{"formula": "Ba3SrO4", "sg": "Pm-3m", "xc": "HSE06 hybrid DFT", "calculated energy band gap [eV]": 3.44}
{"formula": "MgZnO2", "sg": "R-3m", "case": "+0.8% uniaxial strain along [0001]", "experimental value": "Mg0.5Zn0.5O (alloy): band gap 4.5 eV (film, metastable solid solution)", "xc": "DFT-LDA", "calculated energy band gap [eV]": 2.61}